Simulation summary

DFT-PBEsol run on tetragonal AgCuIn₄ (space group No. 97), Vac_In[0], vs. pure elements, 24 atoms/cell finished: E_f = 0.77 eV
DFT-PBE run on orthorhombic ordered Zr₀.₅Ti₀.₅Si₂ (110) surface (space group No. 22), 8.5 Å thick film finished: density of states within about 0.2 eV of the Fermi energy = 0.598 states/eV per atom